Calculated properties

| Formula | Symmetry | Case | Theory | Remark | Magnetic moment [μB per atom] | experiment |
|---|---|---|---|---|---|---|
| YNi2Sb2 | - | (100) slab, approximately 9 Å thick, indexed in the ordered unit cell, with Fe on the outermost Ni sites | GGA-PBEsol | - | 0.24 | - |
| Ni5Ge | Cmmm | - | PBEsol+SOC | - | 0.10 | - |
| (010) monoclinic Sc2MnFeCGe2 surface | Cm | slab thickness = 9.2 Å | BLYP | - | 0.26 | - |
| (110) orthorhombic Fe5Pt2PdNi2 surface | Pmmm | slab thickness = 4.3 Å | GGA-PBEsol | - | 1.75 | - |
| (11-20) hexagonal EuAuAs surface | P63/mmc | slab thickness = 6.6 Å | HISS | - | 2.33 | - |
| (110) monoclinic NaMnSi2O6 surface | C2/c | slab thickness = 12.6 Å | r²SCAN+rVV10 | - | 0.40 | - |
| Mn5Co | P-62m | (10-10) surface, 7.4 Å film | GGA-PBEsol | doubtful | 0.88 | - |
| tetragonal MgY2CrB | P4/mmm | - | r²SCAN | - | 0.55 | - |
| (100) tetragonal CeNi2Si2 surface | I4/mmm | slab thickness = 8.0 Å | r²SCAN | - | 0.14 | - |
| (010) orthorhombic FeNi5 surface | Cmmm | slab thickness = 10.4 Å | HSEsol | doubtful: the run may have ended in a false, metastable or unconverged electronic or spin state | 1.14 | - |
| hexagonal CePd2In | P63/mmc | - | GGA-PBEsol | - | 0.14 | - |
| Fe2Co3 | - | (0001) slab, thickness ≈ 8 Å, indexed as {111} in the underlying cubic cell | r²SCAN | - | 2.28 | - |
| (100) orthorhombic Co2Pt surface | Pnma | slab thickness = 5.1 Å | HSE03 | doubtful: the cells may be in different spin or electronic states, so their differences needn't come from the stated change | 1.55 | - |
| V3S4 | C2/m | - | DFT-LDA | not the ground state | 0.24 | - |
| monoclinic MnNiSe4 | C2/m | - | r²SCAN+rVV10 | - | 0.46 | - |
| Ni3In | Pm-3m | (311) surface, 4.4 Å film | GGA-PBEsol | - | 0.23 | - |
| (001) monoclinic NiAu2 surface | C2/m | slab thickness = 13.4 Å | HISS | - | 0.33 | - |
| (001) tetragonal FePt2 surface | I4/mmm | slab thickness = 5.7 Å | GGA-PBEsol | - | 1.33 | - |
| Co2ZnSi | - | (110) slab, approximately 11 Å thick, indexed in the ordered unit cell, with Ni on the outermost Co sites | GGA-PBEsol | - | 0.02 | - |
| (110) orthorhombic MnCoO4 surface | Imma | slab thickness = 4.0 Å | r²SCAN+rVV10 | doubtful: the run may have ended in a false, metastable or unconverged electronic or spin state | 0.67 | - |
| hexagonal MnCrIr6 | P-6m2 | - | DFT-LDA | - | 0.27 | - |
| (110) tetragonal Ni2AuCu surface | P4mm | slab thickness = 5.7 Å | HSEsol | - | 0.47 | - |
| tetragonal Fe3Al | I4/mmm | - | GGA-PBEsol | - | 1.43 | Fe3Al (Fm-3m): saturation moment per atom = 1.3 μB |
| MnFe3PtPd | - | (110) slab, thickness: approx. 8 Å, indexing: ordered cell | r²SCAN | - | 2.31 | - |
| (001) cubic YTiF6 surface | Fm-3m | slab thickness = 4.1 Å | GGA-PBEsol | - | 0.12 | - |
| orthorhombic MnFe2Co3 | Cmmm | - | GGA-PBEsol | - | 2.01 | - |
| SrMgCuF8 | Cm | - | mTASK | - | 0.09 | - |
| Fe5Ir | P4/mmm | (101) surface, 10.7 Å film | HSE | - | 2.68 | - |
| (11-20) rhombohedral FeCo2Ni4 surface | R3m | slab thickness = 4.9 Å | GGA-PBEsol | - | 1.32 | - |
| MnPt2Se6 | C2/m | sheet, 2 layers | HSEsol | - | 0.33 | - |
| monoclinic ordered Hf0.25Ti1.75TaFe | C2/m | - | GGA-PBEsol | doubtful: it relaxed to a cell whose proportions differ from the given one's by over 8% | 0.04 | - |
| (110) tetragonal Ti4CoAg surface | P4/mmm | slab thickness = 8.3 Å | r²SCAN+rVV10 | - | 0.38 | - |